Calculated properties

According to hybrid DFT (HSE06), a neutral Ir monovacancy (VIr) (5-fold site) in La2Ir3NiP4 in P-4m2 (supercell size: 40 atoms, reference: pure elements) (remark: doubtful: it includes the strain energy of another functional's geometry) has a formation energy of 2.16 eV. According to DFT (LDA), the (11-20) surface of LaScNi2Ga2 in P-3m1 (8.5 Å film) has a work function of 3.86 eV. According to TPSS, Mg2NbN3 in C2/c has a volume of 12.4 Å³ per atom. According to hybrid DFT (HSE06), Nb substituting for Zr in Cs2ZrSe3 in Cmcm (1 in 4) has a calculated widest gap near the Fermi level of 1.381 eV, a calculated gap between filled and empty levels of 1.381 eV, a net spin moment of the cell of 1 μB and a largest spin moment on one atom of 0.672 μB. At the PET-OMat-S (machine-learned potential) level, a (1 0 0)-oriented surface of NaBeP in P4/nmm (7.5 Å thick) shows a surface energy of 0.52 J/m². At the DFT (r2SCAN) level, Ta2Nb9 in C2/m shows a lattice constant a of 13.62 Å, a lattice constant b of 4.671 Å, a lattice constant c of 7.186 Å, a density of 10.03 g/cm³, a mean distance to the nearest neighbour of 2.837 Å and a β of the conventional cell of 119.8 °. At the DFT-PBEsol level, Cr substituting for Ge in WGe2 in I4/mmm (1 in 18) shows a substitution energy of 1.39 eV. At the DFT (r2SCAN) level, In2Cu2BiSb in P-4m2 shows an energy of mixing from InCuSb and InCuBi in the F-43m structure of -0.602 meV/atom. According to PBEsol+D3, the (001) surface of Li2AuSn2 in I41/amd (9.8 Å film) has a work function of 3.84 eV. According to r2SCAN+rVV10, a (11-20)-oriented surface of PdFeTe2 in P-3m1 (8.0 Å thick) (remark: doubtful: it includes the strain energy of another functional's geometry) has a surface energy of 0.60 J/m². At the PET-OMat-S (machine-learned potential) level, VWC2 in Imm2 shows an energy of mixing from VC and WC in the P-6m2 structure of -14.35 meV/atom. At the DFT (r2SCAN) level, substitutional Cr on the vanadium site (Cr_V) in Ba2VS4 in P2_1/m (1/4 substitution) shows a substitution energy of 0.88 eV. According to DFT-PBEsol, LaCuIn in P-62m has an elastic constant C33 of 100.7 GPa, an elastic constant C44 of 45.52 GPa, a Poisson's ratio (Hill average) of 0.324, a longitudinal speed of sound in a polycrystal of 3.675 km/s, a transverse speed of sound in a polycrystal of 1.874 km/s and an elastic Debye temperature of 221.2 K. At the r2SCAN+rVV10 level, a (0 0 1)-oriented surface of NbRhNi2 in Pmmn (9.2 Å thick) shows a work function of 4.67 eV. At the GFN1-xTB (tight binding) level, 2H-Si0.5Ge0.5 shows a shear modulus (Hill average) of 38.17 GPa, a Young's modulus (Hill average) of 98.03 GPa, an elastic constant C11 of 133.3 GPa, an elastic constant C12 of 52.18 GPa, an elastic constant C13 of 39.82 GPa and an elastic constant C33 of 150.7 GPa. According to DFT (r2SCAN), a (10-10)-oriented surface of Mn2Ga2Si in P-3m1 (10.4 Å thick) has a density of states within about 0.2 eV of the Fermi level of 0.485 states/eV per atom, a spin polarisation near the Fermi level of -25.98 % and a largest spin moment on one atom of 3.701 μB.